First-principles data

Q: What does r²SCAN+rVV10 give for Cs2Li2CdCl6 (space group C2/m)?
A: The nearest neighbours (Li–Cl) is 2.22 Å, the nearest neighbours (Cd–Cl) is 2.61 Å and the nearest neighbours (Cs–Cl) is 3.49 Å.

Q: What does DFT (r2SCAN) give for CoAu5Zn6 (space group C2/m)?
A: The nearest neighbours (Co–Zn) is 2.61 Å and the nearest neighbours (Au–Zn) is 2.64 Å.

Task: estimate the DFT (r2SCAN) result for VPd6Hg (space group P4/mmm).
Answer: nearest neighbours (Pd–Pd) 2.70 Å, nearest neighbours (V–Pd) 2.70 Å and nearest neighbours (Pd–Hg) 2.78 Å

Task: estimate the DFT (r2SCAN) result for NaC4N3 (space group P-1).
Answer: nearest neighbours (C–N) 1.16 Å, nearest neighbours (C–C) 1.39 Å and nearest neighbours (Na–N) 2.38 Å